crystal; case; theory; remark; elastic constant C11 [GPa]; elastic constant C22 [GPa]; elastic constant C33 [GPa]; elastic constant C23 [GPa]; elastic constant C13 [GPa]; elastic constant C12 [GPa]
polar orthorhombic (Pca21) Hf0.25Zr0.75O2 with Mg on 6.25% of the cation sites and compensating vacancies on 3.12% of the O sites; stress-free, one quasi-random Zr23Hf7Mg2O62 cell, single domain, axis 1 the long one and 3 along the polarization as counted from fluorite; DFT-PBEsol; not checked against measurements; 334; 364; 372; 127; 106; 136